Calculated properties

Formula, Case, Theory, Remark, Result
amorphous ZrO2 on amorphous Al2O3, "O vacancy (charge +2; 5.2 Å into the amorphous Al2O3 from the interface; nearest its centre are O at 1.5 Å, Al at 1.9 Å and Al at 2.1 Å) in a stack", PBEsol on HSE06 geometries, atoms' shifts narrowly missed their lab check; one small model of the interface; includes a wider rearrangement of the stack, defect-induced initial-state ΔE_B(Al 2p) for one atom at a distance of 2.7 Å from the defect center 1.31 eV; defect-induced initial-state ΔE_B(O 1s) for one atom at a distance of 2.7 Å from the defect center 1.23 eV; defect-induced initial-state ΔE_B(O 1s) for one atom at a distance of 2.8 Å from the defect center 0.87 eV; defect-induced initial-state ΔE_B(O 1s) for one atom at a distance of 2.9 Å from the defect center 1.11 eV; defect-induced initial-state ΔE_B(Al 2p) for one atom at a distance of 3.0 Å from the defect center 1.44 eV; defect-induced initial-state ΔE_B(O 1s) for one atom at a distance of 3.2 Å from the defect center 0.91 eV
rutile TiO2, "(100) film strained 25% of the way to the lattice of WO2, space group C2, the ideal rutile cell's axes", DFT (PBEsol), not checked against measurements; its symmetry isn't settled; undoped rutile TiO2 comes out much too soft, average a-axis polar displacement of titanium atoms 0.000 Å; mean polar displacement Δ_Ti along b 0.000 Å; mean Ti polar displacement ⟨u_c⟩ 0.000 Å; polarization estimated from nominal ionic charges 0.0 μC cm⁻²
Si-doped monoclinic Hf0.5Zr0.5O2 (P21/c) with 3.12% of cation sites doped and uncompensated O vacancies on 1.56% of O sites, "zero external stress, random alloy modelled by one Zr16Hf15SiO63 SQS", r2SCAN+rVV10, not checked against measurements, bulk modulus (Voigt–Reuss–Hill average) 169 GPa; shear modulus (Voigt–Reuss–Hill average) 88 GPa
strontium–xenon neutral-atom pair in isolation, most stable electronic state found within the spin-unrestricted approach, scalar-relativistic PBE0, unlike r2SCAN's, twice the total spin projection (2S_z) at 0.4 Å 0.00; twice the total spin projection (2S_z) at 1.3 Å 2